Simulation summary

## a-InGaZnO4 at a low density of 4.75 g/cm³, O atom (bonded to 1 In, 1 Ga and 1 Zn at 1.85 to 2.12 Å), defect-free, melt-quenched sample 5
LAK on r²SCAN geometries results
remark: such values missed their lab check; a learned potential made the glass
quadrupole coupling C_Q of ¹⁷O: 4.70 MHz

## α-quartz SiO2 (P3221), C on Si's site next to a vacancy of O, charge -2, atom: O with 1 C at 1.45 Å and 1 Si at 1.61 Å, 1.3 Å from the defect
PBEsol ΔSCF on r²SCAN geometries results
remark: such values missed their lab check
core-level O 1s binding-energy shift (relative to the perfect crystal): -2.36 eV

## the reaction WOF4* + SiI3* → WOF3* + SiFI3* on Si-terminated tetragonal WSi2(112)
r²SCAN+rVV10//rev-vdW-DF2 results
remark: the same calculation in rev-vdW-DF2 missed its lab check; further bonds break past the saddle
activation barrier from the separately adsorbed reactants: 0.45 eV

## (Lu, Ta)-codoped t-HfO2 (P42/nmc) with dopants on 6.25% and 6.25% of cation sites, respectively, zero pressure, one Hf28Lu2Ta2O64 SQS
PBEsol results
remark: not checked against measurements; the tetragonal cell is distorted, and is tetragonal only on average
calculated band gap (counting any defect levels): 3.85 eV